DFT results

monoclinic hafnium tantalum selenide Hf$_4$TaSe$_{10}$ [#12], neutral interstitial Cu atom (Cu$_\text{i}$), 30-atom simulation cell, with respect to the elemental phases; r2SCAN-L (remark: doubtful: it includes the strain energy of another functional's geometry); ΔE$_f$: 0.60 eV
tetragonal Ca-Ni-Ga compound CaNi$_2$Ga$_2$ [#139], (100) facet, 6.1 Å thick layer; GGA-PBEsol; electronic DOS in a window of about ±0.2 eV centered on the Fermi energy: 0.528 states/eV per atom
orthorhombic magnesium hafnium nitride MgHf$_3$N [#63], (110) facet, 12.5 Å thick layer; r²SCAN; ⟨d$_{NN}$⟩: 2.334 Å; extent of the slab's atomic coordinates along the surface normal: 11.46 Å; minimum interatomic distance: 2.008 Å
trigonal zirconium titanium niobium nitride Zr$_2$Ti$_3$NbN$_6$ [#156], neutral antisite Nb on the Zr sublattice (Nb$_\text{Zr}$) (site 2 of 2), 48-atom simulation cell; HSE (remark: doubtful: the cells may differ in a second way, such as a distortion that only some of them made, so their differences needn't come from the stated change); electronic DOS in a window of about ±0.4 eV centered on the Fermi energy: 0.315 states/eV per atom
trigonal potassium iridium sulfide KIrS$_2$ [#164]; PET-MAD-S 1.6 (machine-learned potential); cell volume per atom: 20.3 A^3/atom
Fe7Ga3 [C2/m]; LDA; magnetic moment per atom: 1.62 Bohr magnetons per atom
tetragonal Y-Zn-Al compound Y$_2$Zn$_2$Al [#127], (100) facet, 6.9 Å thick layer; r²SCAN; surface energy σ: 1.26 J/m2
rhombohedral Cd$_7$S$_3$SeTe$_3$ [#160], neutral Te-site vacancy (V$_\text{Te}$) (site 1 of 3), 42-atom simulation cell; GGA-PBEsol; theoretical energy gap between occupied and unoccupied states: 0.000 eV
orthorhombic indium gallium antimonide InGa$_2$Sb$_3$ [#36], (110) facet, 13.0 Å thick layer; r2SCAN+rVV10; ionization potential (IP): 4.77 eV
cubic Ba-Sr-Mg-In compound BaSrMgIn [#216], (110) facet, 11.7 Å thick layer; r2SCAN+D3(BJ); E$_{vac}$ − E$_F$: 2.28 eV
hexagonal Ca-In-Bi compound CaIn$_2$Bi$_2$ [#194]; GGA-PBEsol; bulk modulus K: 36 GPa
D022 Al$_3$Ta [#139], Pd replacing Al (Pd$_\text{Al}$) (site 2 of 2), 1 out of 27; TM; electronic DOS in a window of about ±0.4 eV centered on the Fermi energy: 0.274 states/eV per atom